- aqueous equilibrium [Ti(OH)4(H2O)2] + H3P2O7⁻ + H⁺ ⇌ [TiO(H2P2O7)(H2O)3] + 2 H2O, ligand, in any protonation state: pyrophosphate: r²SCAN-D4/SMD//B3LYP-D4 with 12 explicit outer waters (remark: not checked against measurements, and ωB97M-V/SMD's mean absolute error on binding constants is 1.8 log units; a species often fell apart among outer waters) base-10 logarithm of the equilibrium constant at 25 °C 7.8
- the gas-phase reaction HfCp2Cl2 + HOSiH2OSiH2OH → Hf(OSiH2OSiH2OH)CpCl2 + CpH, path: direct proton transfer from the second OH; second reactant: a molecular model of a pair of neighbouring silanols; surface modeled: silica: PBE0-D3(BJ)//ωB97X-D3(BJ) (remark: not checked against measurements; part of the path wasn't followed, so the barrier may be higher; a far lower saddle may exist) enthalpy of the singlet transition state for step 2 of 2 relative to the separated reactants at 298 K 20.0 kJ mol⁻¹
- Ta2AlC (space group P63/mmc), vacancy-assisted Cu migration, Al-site substitutional–vacancy pair, vacancy also on the Al site: RPBE on r²SCAN geometries (remark: not checked against measurements) solute–vacancy binding energy (positive = attractive) -0.12 eV
- amorphous InGaZnO_x (In/Ga/Zn molar ratio 4/2/3), O atom (bonded to 2 Ga and 1 Zn; to 1 In, 2 Ga and 1 Zn without the defect; 3.20 Å from the defect) at an O vacancy (charge 0; the missing O was bonded to 3 In and 1 Zn; nearest metals Zn at 1.8 Å, In at 2.1 Å, In at 2.6 Å, In at 2.7 Å and Ga at 3.1 Å): r2SCAN meta-GGA (remark: such values missed their lab check; a learned potential made the glass) electric quadrupole coupling constant C_Q of the O-17 nucleus -2.39 MHz, asymmetry parameter of the nuclear quadrupole interaction 0.48